{"formula": "amorphous InGaZnO4 (cooled at 270 K/ps)", "case": "O atom (bonded to 2 Ga and 1 Zn; 3.18 Å from the defect) at interstitial H (charge -1; as H on metal; nearest metals Ga at 1.6 Å, Zn at 2.3 Å, Zn at 2.5 Å, In at 3.1 Å and Ga at 3.1 Å)", "xc": "LAK on r2SCAN geometries", "remark": "such values missed their lab check; a learned potential made the glass; usually not the lowest form at this charge", "C_Q (e²qQ/h) of ¹⁷O [MHz]": 5.07}